[r2SCAN+rVV10] Bi3SeS3 (#11): heat of formation = -0.31 eV/atom
[r2SCAN0] ZrSnO4 (#13): volume per atom = 12.0 Å3/atom
[r²SCAN] Gd4Te7 (#115), hydrogen interstitial defect: H binding energy (one added atom) = -0.22 eV, relaxation volume Ω_rel of an interstitial hydrogen atom = 2.6 Å^3, M_tot(host cell + one H atom) − M_tot(host cell) = 0.06 μB
[r2SCAN+U] fresnoite-type Rb2V3O8: rigidity modulus = 21 GPa, Young's modulus = 55 GPa
[HSE] Zn2SiSe4 (#121): volume per atom = 24.3 Å3/atom
[r2SCAN+rVV10] CdIn2F4 (I4/mmm): volume per atom = 16.2 Å3/atom
[HSE06, as a correction to r2SCAN+rVV10] (0 0 1) AgAl3P2Te2 surface (#115): HSE06-calculated ionization energy (IE) = 4.32 eV, electron affinity χ calculated with HSE06 = 3.10 eV
[r²SCAN] (0 1 0) HfZr5N3 surface (#65) (remark: on (010), next to Zr): r²SCAN barrier height ΔE‡ for dissociating adsorbed H2O = 0.06 eV, r2SCAN energy of H2O fragments coadsorbed on neighboring sites = -3.66 eV, TS energy for H2O bond scission calculated with the r2SCAN meta-GGA = -1.112 eV